Calculated properties

β-tridymite SiO2 [P63/mmc], -0.8% uniaxial strain along [0001] by PBEsol => unit cell dimension a 5.271 Å, lattice parameter c 8.514 Å, mass density 1.948 g cm⁻³, average nearest-neighbor distance 1.607 Å, d_min(O–first shell) 1.604 Å, distance from oxygen to the furthest atom in its first coordination sphere 1.609 Å; vs experiment: unstrained SiO2 (high tridymite, P63/mmc): density 2.2 g/cm³ (high-temperature form); unstrained SiO2 (β-tridymite, P63/mmc): a = 5.04, c = 8.24 Å (high-temperature phase)
double perovskite LiBa2ReO6 [Fm-3m] by HSE06@PBE => calculated electronic band gap 3.56 eV
cubic HfO3Sr [Pm-3m], uniaxially strained by -1.6% along [110] by PBE (remark: without LO-TO splitting) => highest phonon wavenumber at q = 0 (without LO–TO splitting) 589 1/cm
N3Nb2Ti [C2/m], ordered, space group Immm by PET-MAD-S 1.6 (machine-learned potential) => energy per atom referenced to the C2/m atomic arrangement -2.536 meV atom⁻¹